{"compound": "Sr2FeMoO6", "space_group": "#12", "method": "r²SCAN", "mean combined spin moment of each Fe atom and the polarization it induces [μB]": 3.99}
{"compound": "La2RuN3", "space_group": "#71", "method": "r²SCAN", "mean combined spin moment of each Ru atom and the polarization it induces [μB]": 1.89}
{"compound": "TiV2Al", "space_group": "P4/mmm", "method": "r²SCAN", "remark": "With all its spins parallel, the crystal lies 62 meV per spin above this order in r2SCAN, which is far less than in the model. So its spins don't follow the model, and none of these values can be relied on", "mean combined spin moment of each V atom and the polarization it induces [μB]": 1.47}
{"compound": "Ta4CrMn", "space_group": "#123", "method": "r²SCAN", "mean combined spin moment of each Cr atom and the polarization it induces [μB]": 0.27}
{"compound": "BaMnF6", "space_group": "R-3m", "method": "r²SCAN+U", "mean combined spin moment of each Mn atom and the polarization it induces [μB]": 3}
{"compound": "Rb5IrO6", "space_group": "#12", "method": "r²SCAN", "mean combined spin moment of each Ir atom and the polarization it induces [μB]": 1.97}
{"compound": "SrCaMnNbO6", "space_group": "#119", "method": "r²SCAN+U", "remark": "Some of its fitted couplings may be false, so none of these values can be relied on", "mean combined spin moment of each Mn atom and the polarization it induces [μB]": 4}
{"compound": "RuAs", "space_group": "Pnma", "method": "r²SCAN", "mean combined spin moment of each Ru atom and the polarization it induces [μB]": 0.32}